compound & symmetry & case & functional & volume [Å³/atom] \\
\hline
CdSiAsP & No. 24 & (1,1) superlattice & SevenNet-l3i5+D3(BJ) (machine-learned potential) & 22.4 \\
SnPt$_4$U & No. 216 & - & r2SCAN & 18.4 \\
Co$_2$FeMnGe$_2$ & No. 14 & (2,2) superlattice & r2SCAN & 12.7 \\
Ga$_2$PdLaSi & No. 44 & - & PBEsol & 18.5 \\